{"formula": "AgS", "sg": "#63", "xc": "r²SCAN+rVV10", "total magnetic moment per atom [μB per atom]": 0.00}
{"formula": "LiMgAlSi3As6", "sg": "P21", "xc": "HSEsol", "total magnetic moment per atom [μB per atom]": 0.00}
{"formula": "Zr3NS4", "sg": "R-3m", "xc": "r2SCAN", "total magnetic moment per atom [μB per atom]": 0.00}
{"formula": "KNaCa2Gd4Al2Ti2O16", "sg": "Cmm2", "xc": "r2SCAN", "remark": "the magnetic order is undecided", "total magnetic moment per atom [μB per atom]": 0.00}